Simulation summary

compound	symmetry	case	functional	remark	result
ordered Hg0.4Zn0.6S0.6Se0.4	R3m	neutral interstitial Zn (Zn_{i}), 40-site supercell, all Δμ = 0 relative to the elemental phases	DFT-r2SCAN	-	defect formation energy 2.24 eV
MgZnSn	Cmc2_1	Li-on-Zn substitution (Li_{Zn}), substituted fraction x = 1/8	DFT (LDA)	-	density of states within about 0.4 eV of the Fermi level 0.269 states/eV per atom
Ga4BAs3Sb2	Cm	neutral interstitial Sb (Sb_{i}), 30-atom simulation cell	DFT (LDA)	-	calculated gap between filled and empty levels 0.000 eV
ordered Mg0.2Cd0.8Se0.4Te0.6(11-20) surface	R3m	4.5 Å thick film	DFT-PBEsol	-	ionization energy 5.63 eV
ordered TaW2.5Mo0.5	Pbam	neutral vacant Ta site (Vac_{Ta}), 32-site supercell, all Δμ = 0 relative to the elemental phases	rev-vdW-DF2	doubtful: it includes the strain energy of another functional's geometry	defect formation energy 4.97 eV
Mg2Sc6N	Fm-3m	(111) surface, 15.7 Å film	DFT-PBEsol	-	density of states within about 0.2 eV of the Fermi level 1.357 states/eV per atom
Rb2KTcO4(100) surface	I-4	9.5 Å thick film	DFT-HSE06	-	calculated smallest direct gap 1.593 eV
LaHfNbN3	P2_1/m	neutral vacant La site (Vac_{La}), 24-atom simulation cell	DFT-r2SCAN	-	density of states within about 0.4 eV of the Fermi level 0.364 states/eV per atom